## MnPtZn2 in Pmmn, neutral Zn vacancy
r²SCAN results
ΔM_tot per vacancy: 0.15 μ_B

## AgCuInGaTe4 in I-4, neutral Te vacancy defect
HSE results
ΔM_tot per vacancy: 0.00 μ_B

## In2Ti5N3 in R-3m, neutral In vacancy defect
r²SCAN results
ΔM_tot per vacancy: 0.00 μ_B

## LiMn2N3 in Cmc2_1, neutral N vacancy defect
r²SCAN results
ΔM_tot per vacancy: 0.81 μ_B

## Cu2SiTeSe2 in Imm2, neutral Cu vacancy defect
r²SCAN results
ΔM_tot per vacancy: 0.00 μ_B

## K2AuSb in Cmcm, neutral K vacancy defect
r²SCAN results
ΔM_tot per vacancy: 0.00 μ_B

## ThMn2Co3 in P6/mmm, neutral Co vacancy defect
r²SCAN results
ΔM_tot per vacancy: -1.25 μ_B

## SrFeIrO6 in P312, neutral O vacancy defect
r²SCAN results
ΔM_tot per vacancy: 0.00 μ_B

## Cu2MgGeSe4 in Pmn2_1, neutral Se vacancy defect
r²SCAN results
ΔM_tot per vacancy: 0.00 μ_B

## ZnSiAsP in I2_12_12_1, neutral Zn vacancy defect
r²SCAN results
ΔM_tot per vacancy: 0.00 μ_B

## NiSiO3 in C2/c, neutral O vacancy
r²SCAN+U results
ΔM_tot per vacancy: 0.00 μ_B

## MgBeSe2 in I-42d, neutral Mg vacancy
r²SCAN+rVV10 results
ΔM_tot per vacancy: 2 μ_B

## SiTe in Cmc2_1, neutral Te vacancy defect
r²SCAN results
ΔM_tot per vacancy: 0.00 μ_B

## MgSb2Te4 in R-3m, neutral Sb vacancy defect
r²SCAN+rVV10 results
ΔM_tot per vacancy: 0.00 μ_B

## Tm9Fe10Ge10 in Immm, neutral Fe vacancy defect
r²SCAN results
remark: 4f moments left out
ΔM_tot per vacancy: 2.2 μ_B

## LaInO in P4/nmm, neutral In vacancy defect
r²SCAN+rVV10 results
ΔM_tot per vacancy: 0.00 μ_B

## MgZrN2 in P3m1, neutral N vacancy defect
r²SCAN results
ΔM_tot per vacancy: 1 μ_B

## NaCaPt2Ge in Cc, neutral Ca vacancy defect
r²SCAN results
ΔM_tot per vacancy: 0.00 μ_B

## Ti2Nb2GaC3 in P6_3/mmc, neutral C vacancy defect
r²SCAN results
ΔM_tot per vacancy: 0.00 μ_B

## olivine-type Li2ZnCl4, neutral Zn vacancy defect
r²SCAN+rVV10 results
ΔM_tot per vacancy: 0.00 μ_B

## Gd2Ge2O7 in P1, neutral Ge vacancy
r²SCAN results
ΔM_tot per vacancy: 0.00 μ_B

## ZrTiInN in P6_3mc, neutral N vacancy defect
r²SCAN results
ΔM_tot per vacancy: 0.00 μ_B

## Ti4N3 in C2/m, neutral N vacancy defect
r²SCAN results
ΔM_tot per vacancy: 0.00 μ_B

## InWO4 in P-1, neutral O vacancy defect
r²SCAN results
ΔM_tot per vacancy: 0.00 μ_B